DFT results

Q: What does r²SCAN+U give for AgMnF6 [No. 2]?
A: The net moment per magnetic atom from an unconstrained noncollinear calculation is 1.00 μB.

Q: What does r²SCAN+U give for Na2FeRh3O7 [P63/mmc]?
A: The net moment per magnetic atom from an unconstrained noncollinear calculation is 0.00 μB.

Task: estimate the r²SCAN+U result for YCu3GaTc3O12 [R-3].
Answer: net moment per magnetic atom from an unconstrained noncollinear calculation 0.45 μB

Task: estimate the r²SCAN+U result for KSrTiOsO6 [F-43m].
Answer: net moment per magnetic atom from an unconstrained noncollinear calculation 0.00 μB